Q: What does PET-OMat-S (machine-learned potential) give for BiCo (P6₃/mmc, No. 194)?
A: The elastic constant C44 is 65.76 GPa, the Poisson's ratio (Hill average) is 0.282, the longitudinal speed of sound in a polycrystal is 3.551 km/s, the transverse speed of sound in a polycrystal is 1.957 km/s and the elastic Debye temperature is 243.4 K.

Task: estimate the PET-OMAD-S (machine-learned potential) result for PdK₂C₂ (P-3m1, No. 164).
Answer: elastic constant C44 5.32 GPa and Poisson's ratio (Hill average) 0.312